DFT (PBEsol) gives V_N (q = 0) (site 2 of 3) in C1 N6 Ti7 (space group C2/m, #12) (calculated in a cell of 42 atoms) a DOS within ~0.4 eV of E_F of 0.389 states/eV per atom.

HSE06 hybrid DFT gives Ru_Sn in Ruddlesden-Popper Ba2SnO4 (site fraction 1/5) a substitution energy of 1.9 eV.

DFT (PBEsol) gives Zn2VO4 (space group C2/m) a formation energy from the elements of -1.8 eV atom⁻¹.

optPBE-vdW predicts that Se4 Ti3(010) surface (space group C2/m, #12) (d_slab = 8.7 Å) (remark: doubtful: it includes the strain energy of another functional's geometry) has a surface energy σ of 0.8 J/m2.